Calculated properties

Formula	Symmetry	System	Theory	Average Fermi velocity [×10⁵ m/s]
Li3Tl	Fm-3m	r2SCAN structure	LAK	9.91
NaTl	P63/mmc	r2SCAN structure	r2SCAN	5.55
YAgPb	P-62m	r2SCAN structure	PBEsol	3.62
Hf2In5	P4/mbm	r2SCAN structure	r2SCAN	5.10
TiP-type ZrAs	-	r2SCAN structure	PBEsol	4.61
Laves phase Mg2Cu3Si	-	r2SCAN structure	r2SCAN	8.79
Heusler Cu2ZrAl	Fm-3m	r2SCAN structure	r²SCAN + spin-orbit coupling	7.53
Lu3Ni8Al	P63/mmc	r2SCAN structure	PBEsol	2.03
PtIn	C2/m	r2SCAN structure, axes b < c < a	r2SCAN	7.84
KCu2Se2	I4/mmm	r2SCAN structure	r²SCAN + spin-orbit coupling	3.36
CuAl2-type Zr2Ni	-	r2SCAN structure	LAK	2.92
Ti2Rh	I4/mmm	r2SCAN structure	PBEsol	4.61
MnP-type PdSi	Pnma	r2SCAN structure, axes b < a < c	PBEsol	7.89
Ca2InN	Cmcm	r2SCAN structure, axes a < c < b	PBEsol	5.06
AlB2-type BaGa2	P6/mmm	r2SCAN structure	PBEsol	4.19
Ca2Pd3Ge	R-3m	r2SCAN structure	r2SCAN	7.27